Calculated properties

In3AlSb3As (Cm)
functional: PET-OMat-S (machine-learned potential)
bulk modulus: 42 GPa

tetragonal Cs2SCl4Br2 (#139)
functional: PET-MAD-S 1.6 (machine-learned potential)
bulk modulus: 11 GPa

monoclinic Cs3RbCu2As2 (#6)
functional: PET-OMAD-S (machine-learned potential)
bulk modulus: 17 GPa

Hf3VN4 (Pmmm)
functional: MACE-MPA-0 (machine-learned potential)
bulk modulus: 258 GPa

rhombohedral Ba2NI (#166)
functional: SG4
bulk modulus: 39 GPa

cubic CaPdCu4 (#216)
functional: PBEsol
bulk modulus: 118 GPa

cubic Fe2SnGe (#225)
functional: r2SCAN
bulk modulus: 184 GPa

TaNbC2 (P-6m2)
functional: HSE06
bulk modulus: 267 GPa

orthorhombic Ir2CuAgAl4 (#21)
functional: HSE06
bulk modulus: 184 GPa

tetragonal ScZr2MgN (#123)
functional: PBEsol
bulk modulus: 122 GPa

rhombohedral Ta2NiAl3 (#166)
functional: EAM (force field)
remark: doubtful: it relaxed to a cell whose proportions differ from the given one's by over 8%
bulk modulus: 123 GPa

Al2GeS (I-42d)
functional: LDA
bulk modulus: 68 GPa

monoclinic La2IBr5 (#8)
functional: HSE06+D3(BJ)
bulk modulus: 27 GPa

orthorhombic WVSiN (#25)
functional: PBEsol
bulk modulus: 252 GPa

tetragonal Li5PS (#123)
functional: SevenNet-l3i5 (machine-learned potential)
bulk modulus: 51 GPa

cubic WV2 (#227)
functional: PBEsol
bulk modulus: 251 GPa

orthorhombic AuAlS2 (#49)
functional: rVV10
bulk modulus: 29 GPa

orthorhombic LaLi4In (#65)
functional: PET-OMAD-S (machine-learned potential)
bulk modulus: 24 GPa

tetragonal Sc3ZrCu2 (#123)
functional: PET-OMat-S (machine-learned potential)
bulk modulus: 78 GPa

trigonal RbGaGeCl6 (#149)
functional: PBEsol
bulk modulus: 17 GPa

orthorhombic BaSr2O3 (#71)
functional: Hartree-Fock+SOC
bulk modulus: 84 GPa

tetragonal Y3Zn2Si (#123)
functional: HSE06
bulk modulus: 67 GPa

orthorhombic MgZn3STe3 (#38)
functional: optPBE-vdW
bulk modulus: 42 GPa

Al6N5P (P31m)
functional: PET-OMAD-S (machine-learned potential)
bulk modulus: 167 GPa